Computed values

Crystal & Symmetry & Case & Method & Remark & Result \\
\hline
α-quartz SiO2 & P3221 & Fe on Si's site, charge -2, spin 2, about C2 symmetry, nucleus: O with 1 Si at 1.56 Å and 1 Fe at 1.95 Å, 1.95 Å from the atom with the most spin, mean of 2 alike & HSE06 & - & isotropic ¹⁷O hyperfine coupling a -9.28 MHz; axial ¹⁷O hyperfine coupling b (A∥ = a + 2b) -1.29 MHz; quadrupole coupling eQVzz/h of ¹⁷O -2.59 MHz; field-gradient asymmetry η 0.79; net spin on the atom (in its Voronoi cell) 0.062 electrons; net s spin on the atom (in its PAW sphere) 0.004 electrons \\
monoclinic HfO2 & P21/c & Zr on Hf's site, charge -1, spin 1/2, about C1 symmetry, nucleus: O with 3 Hf at 2.12 to 2.24 Å and 1 Zr at 2.25 Å, 2.25 Å from the atom with the most spin & DD-PBE0 on HSE06 geometries & - & isotropic ¹⁷O hyperfine coupling a 0.53 MHz; axial ¹⁷O hyperfine coupling b (A∥ = a + 2b) -5.84 MHz; net spin on the atom (in its Voronoi cell) 0.072 electrons \\
α-Al$_{2}$O$_{3}$ & - & P$_{\mathrm{Al}}$ center, charge +1, spin 1/2, about C3 symmetry, nucleus: O with 3 Al at 1.81 to 1.94 Å, 2.23 Å from the atom with the most spin, mean of 3 alike & DD-PBE0 on HSE06 geometries & this charge is never the stable one & isotropic ¹⁷O hyperfine coupling a -72.5 MHz; axial ¹⁷O hyperfine coupling b (A∥ = a + 2b) -17.3 MHz; quadrupole coupling eQVzz/h of ¹⁷O 2.18 MHz; net spin on the atom (in its Voronoi cell) 0.105 electrons \\
InGaZnO$_{4}$ & P2/m & F$_{\mathrm{i}}$ center, Ga and Zn ordered in rows, charge +2, spin 3/2, about Cs symmetry, nucleus: O with 1 Ga at 1.90 Å and 2 Zn at 1.98 to 2.02 Å, 6.61 Å from the atom with the most spin, mean of 2 alike & r2SCAN on HSE06 geometries & in a test radical the isotropic part was over 25% off the all-electron value & isotropic ¹⁷O hyperfine coupling a -21.4 MHz; axial ¹⁷O hyperfine coupling b (A∥ = a + 2b) -17.1 MHz \\